tetragonal zircon BiVO4 (I4_1/amd), Li at the vanadium position, x_Li = 12.5%
functional: DFT-PBEsol
M_tot per cell: 2 Bohr magnetons
maximum atom-resolved spin moment: 0.293 Bohr magnetons

Cr2Al(10-10) slab (P-3m1), d_slab = 3.5 Å
functional: DFT (r2SCAN)
remark: doubtful
mean NN distance: 2.081 Å
shortest interatomic distance: 1.852 Å

Y5BSe4 (I4/m), neutral vacant B site, 40-atom supercell, referenced to the pure elements
functional: DFT (r2SCAN)
energy of formation: 1.7 eV

BaSr3SeTe3 (Amm2)
functional: DFT-PBEsol
remark: doubtful
effective mass of electrons: 0.35 m_0

ZrNbGa(100) slab (P4/nmm), d_slab = 3.8 Å
functional: optB88-vdW
remark: doubtful: it includes the strain energy of another functional's geometry
surface energy per unit area: 2.1 J m-2

VSn4S5Se5 (P3m1), neutral vacant Sn site (site 3 of 4), supercell of 45 atoms
functional: DFT (LDA)
average DOS within approximately ±0.4 eV of the Fermi level: 0.517 states/eV per atom
spin polarization near E_F: 31.51 %
M_tot per cell: 3.258 Bohr magnetons

layered hexagonal MgMoN2, Te at the Mg position, substituted fraction x = 1/8
functional: hybrid DFT (HSE06)
calculated largest spacing between adjacent energy levels near the Fermi level: 0.509 eV
calculated energy gap between occupied and unoccupied states: 0.000 eV

Y5NiAu4(110) slab (P4/mmm), d_slab = 7.5 Å
functional: DFT (LDA)
average DOS within approximately ±0.2 eV of the Fermi level: 0.865 states/eV per atom

Zr4Ni4LiAg (P4/m)
functional: r2SCAN+rVV10
remark: doubtful: it includes the strain energy of another functional's geometry
ΔE_f: -0.3 eV/atom

Hf3TiS7Se (Cm), Bi at the Hf position (next to 4 S and 2 Se), substituted fraction x = 1/9
functional: r2SCAN+D3(BJ)
length of lattice vector b: 3.619 Å
c-axis length: 12.57 Å
avg. dopant–NN distance (6 neighbors): 2.743 Å

CdAlSbSe(11-20) slab (R3m), d_slab = 15.2 Å
functional: hybrid DFT (HSE06)
calculated direct band gap: 1.698 eV

GdPdCd (P-62m)
functional: DFT-PBEsol
average DOS within approximately ±0.4 eV of the Fermi level: 1.017 states/eV per atom
spin polarization near E_F: -32.69 %
maximum atom-resolved spin moment: 7.035 Bohr magnetons